Simulation summary

According to r²SCAN, O3SbTl3 (space group P63, #173) has a heat of formation of -0.9 eV atom⁻¹.

According to r2SCAN+rVV10, Ag2SnTe4Tl2 (space group C222, #21) has a volume per atom of 32 A^3/atom.

At the r²SCAN level, IrP2RhTh2 (space group Imm2, #44) shows a mass density of 11.38 g/cc, a decomposition energy ΔE_d (compound minus competing phases) of 2 meV per atom, an atomisation energy per atom of 6.63 eV atom⁻¹ and a density of states at the Fermi level of 0.53 per eV per atom.

According to r2SCAN+rVV10, Cs2Se2Te (space group Cmc21, #36) has a volume per atom of 38 A^3/atom.